{"formula": "VGaI₂Cl", "sg": "#63", "xc": "a learned potential, on a structure that the potential relaxed and DFT didn't", "volume after relaxation with a machine-learning interatomic potential instead of DFT [Å³/atom]": 28.45, "E_f (MLIP energy and geometry, not DFT-relaxed) [eV per atom]": -0.788, "MLIP energy above competing phases (MLIP-relaxed structure, no DFT relaxation) [meV atom⁻¹]": 93}